DFT results

Task: estimate the r²SCAN with hybrid band edges result for a film of La0.9Al0.1O1.5 on 4H-SiC (remark: a learned potential made the glass; this method failed a lab check: barrier for electrons).
Answer: conduction-band offset ΔE_c (La0.9Al0.1O1.5 relative to 4H-SiC) 0.365 eV

Task: estimate the r²SCAN+rVV10 with HSE06 band edges result for Cmcm ScSi(111) deposited on R-3m CdCN2(01-12) (remark: this method failed a lab check: a barrier's change between two metals on one substrate).
Answer: n-type Schottky barrier 1.73 eV and p-type Schottky barrier 1.87 eV

Task: estimate the r²SCAN+rVV10 with HSE06 band edges result for Pm-3m LuMg(111) deposited on P-3m1 La2O3(0001) (remark: this method failed a lab check: a barrier's change between two metals on one substrate).
Answer: n-type Schottky barrier 1.09 eV and p-type Schottky barrier 4.18 eV

Q: What does r²SCAN+rVV10 with HSE06 band edges give for P63/mmc Mg(0001) on P63/mmc CuScO2(11-20), fit 3 (remark: this method failed a lab check: a barrier's change between two metals on one substrate)?
A: The n-type Schottky barrier is 1.15 eV and the p-type Schottky barrier is 2.50 eV.

Task: estimate the r²SCAN+rVV10 with HSE06 band edges result for Pnma PdSi(111) deposited on P-3m1 ZrS2(0001) (remark: this method failed a lab check: a barrier's change between two metals on one substrate).
Answer: n-type Schottky barrier 0.287 eV and p-type Schottky barrier 1.38 eV

Task: estimate the r²SCAN+rVV10 with HSE06 band edges result for 1L PdSe2 in contact with In(101) (remark: this method failed a lab check: a barrier's change between two contacts, against spectra).
Answer: n-type Schottky barrier 0.554 eV and p-type Schottky barrier 1.69 eV

Task: estimate the r²SCAN+rVV10 with HSE06 band edges result for Cmcm ZrSi2(010) deposited on P3121 GeO2(10-11), coincidence cell 2 (remark: this method failed a lab check: a barrier's change between two metals on one substrate).
Answer: n-type Schottky barrier 0.512 eV and p-type Schottky barrier 4.92 eV

Measurements on Ni on SiO2 (amorphous) find a Schottky barrier for electrons of 3.7 eV (film, thermal oxide on (100) Si, internal photoemission).
Q: What does r²SCAN+rVV10 with HSE06 band edges give for Ni(111)/rutile-type SiO2(110)?
A: The n-type Schottky barrier is 4.79 eV.

Task: estimate the r²SCAN with HSE06 band edges result for VN/InGaAs2(001) (remark: this method failed a lab check: a barrier's change between two contacts on one III–V crystal; this method failed a lab check: a barrier's change between two nitrides or other such compounds on Si or Ge).
Answer: n-type Schottky barrier -0.00953 eV and p-type Schottky barrier 0.528 eV

Q: What does r²SCAN with HSE06 band edges give for TaN/GaAs(100) (remark: this method failed a lab check: a barrier's change between two contacts on one III–V crystal; this method failed a lab check: a barrier's change between two nitrides or other such compounds on Si or Ge)?
A: The n-type Schottky barrier is 0.795 eV and the p-type Schottky barrier is 0.430 eV.

Q: What does r²SCAN+rVV10 with HSE06 band edges give for Fm-3m HfN(100) deposited on P63/mmc BN(0001) (remark: this method failed a lab check: a barrier's change between two metals on one substrate)?
A: The n-type Schottky barrier is 0.735 eV and the p-type Schottky barrier is 4.78 eV.

Task: estimate the r²SCAN+rVV10 with HSE06 band edges result for P6/mmm ThNi2(10-10) deposited on Pm-3m CsPbF3(110), coincidence cell 2 (remark: this method failed a lab check: a barrier's change between two metals on one substrate).
Answer: n-type Schottky barrier 1.84 eV and p-type Schottky barrier 0.917 eV

Task: estimate the r²SCAN+rVV10 with HSE06 band edges result for I4/mmm Pt2Si(112) deposited on Cc Cu2SiSe3(010) (remark: this method failed a lab check: a barrier's change between two metals on one substrate).
Answer: n-type Schottky barrier 0.645 eV and p-type Schottky barrier 0.769 eV

Task: estimate the r²SCAN+rVV10 with HSE06 band edges result for Pmmn Cu3Al(100) on I4/mmm Ca4As2O(101) (remark: this method failed a lab check: a barrier's change between two metals on one substrate).
Answer: n-type Schottky barrier 0.858 eV and p-type Schottky barrier 1.00 eV

Q: What does r²SCAN+rVV10 with HSE06 band edges give for CuPd(110)/ZrSiO4(100)?
A: The n-type Schottky barrier is 2.28 eV.

Task: estimate the r²SCAN+rVV10 with HSE06 band edges result for Fm-3m Au(110) deposited on I23 Bi12GeO20(110) (remark: this method failed a lab check: a barrier's change between two metals on one substrate).
Answer: n-type Schottky barrier 0.956 eV and p-type Schottky barrier 2.41 eV

Task: estimate the r²SCAN+rVV10 with HSE06 band edges result for Fm-3m LaSe(100) deposited on R-3c AlF3(01-12) (remark: this method failed a lab check: a barrier's change between two metals on one substrate).
Answer: n-type Schottky barrier 2.27 eV and p-type Schottky barrier 8.47 eV

Task: estimate the r²SCAN+rVV10 with HSE06 band edges result for monolayer MoSSe (Se side down) on NiAl(110) (remark: this method failed a lab check: a barrier's change between two contacts, against spectra).
Answer: n-type Schottky barrier 0.783 eV and p-type Schottky barrier 1.16 eV

Task: estimate the r²SCAN+rVV10 with HSE06 band edges result for P-3m1 TiSe2(0001) deposited on Pnma LaYO3(110) (remark: this method failed a lab check: a barrier's change between two metals on one substrate).
Answer: n-type Schottky barrier 5.44 eV and p-type Schottky barrier 0.917 eV

Task: estimate the r²SCAN+rVV10 with HSE06 band edges result for Pbam Ru5Si3(100) deposited on Cm B4C(010) (remark: this method failed a lab check: a barrier's change between two metals on one substrate).
Answer: n-type Schottky barrier 2.37 eV and p-type Schottky barrier 1.42 eV

Q: What does r²SCAN+rVV10 with HSE06 band edges give for Cmcm FeAl6(001) deposited on Fm-3m LiH(100) (remark: this method failed a lab check: a barrier's change between two metals on one substrate)?
A: The n-type Schottky barrier is 1.55 eV and the p-type Schottky barrier is 2.41 eV.

Q: What does r²SCAN+rVV10 with HSE06 band edges give for I41/amd Sn(110) deposited on P42/nmc ZrO2(100), coincidence cell 2 (remark: this method failed a lab check: a barrier's change between two metals on one substrate)?
A: The n-type Schottky barrier is 1.75 eV and the p-type Schottky barrier is 3.94 eV.

Task: estimate the r²SCAN+rVV10 with HSE06 band edges result for I4/mcm W2B(211) deposited on I-42d CuAlTe2(110) (remark: this method failed a lab check: a barrier's change between two metals on one substrate).
Answer: n-type Schottky barrier 1.16 eV and p-type Schottky barrier 0.953 eV

Q: What does r²SCAN+rVV10 with HSE06 band edges give for P6/mmm TaB2(0001) deposited on C2/c SrAl4O7(100) (remark: this method failed a lab check: a barrier's change between two metals on one substrate)?
A: The n-type Schottky barrier is 0.862 eV and the p-type Schottky barrier is 4.73 eV.

Q: What does r²SCAN+rVV10 with HSE06 band edges give for Fm-3m Au(110) on P4mm BaTiO3(110), fit 2 (remark: this method failed a lab check: a barrier's change between two metals on one substrate)?
A: The n-type Schottky barrier is 0.504 eV and the p-type Schottky barrier is 2.78 eV.

Task: estimate the r²SCAN with HSE06 band edges result for NiGe/AlP(001) (remark: this method failed a lab check: a barrier's change between two contacts on one III–V crystal; this method failed a lab check: a barrier's change between two nitrides or other such compounds on Si or Ge).
Answer: n-type Schottky barrier 0.779 eV and p-type Schottky barrier 1.48 eV

Q: What does r²SCAN+rVV10 with HSE06 band edges give for I4/mmm In(101) deposited on F-43m ScNiSb(110) (remark: this method failed a lab check: a barrier's change between two metals on one substrate)?
A: The n-type Schottky barrier is 0.215 eV and the p-type Schottky barrier is 0.146 eV.

Task: estimate the r²SCAN with HSE06 band edges result for Rh2Si/GaAs(110) (remark: this method failed a lab check: a barrier's change between two contacts on one III–V crystal; this method failed a lab check: a barrier's change between two nitrides or other such compounds on Si or Ge).
Answer: n-type Schottky barrier 0.381 eV and p-type Schottky barrier 0.845 eV

Task: estimate the r²SCAN+rVV10 with HSE06 band edges result for I4/mcm Mo5Si3(100) on I41/a ZrGeO4(001) (remark: this method failed a lab check: a barrier's change between two metals on one substrate).
Answer: n-type Schottky barrier 1.28 eV and p-type Schottky barrier 4.54 eV

Task: estimate the r²SCAN+rVV10 with HSE06 band edges result for Im-3m Nb(110) deposited on F-43m NbFeSb(110) (remark: this method failed a lab check: a barrier's change between two metals on one substrate).
Answer: n-type Schottky barrier 0.494 eV and p-type Schottky barrier 0.762 eV

Q: What does r²SCAN+rVV10 with HSE06 band edges give for 1L PdSe2 in contact with IrTe2 (remark: this method failed a lab check: a barrier's change between two contacts, against spectra)?
A: The n-type Schottky barrier is 1.19 eV and the p-type Schottky barrier is 1.06 eV.

Q: What does r²SCAN+rVV10 with HSE06 band edges give for P-6m2 NbN(10-11) on F-43m ZnS(110) (remark: this method failed a lab check: a barrier's change between two metals on one substrate)?
A: The n-type Schottky barrier is 0.932 eV and the p-type Schottky barrier is 2.47 eV.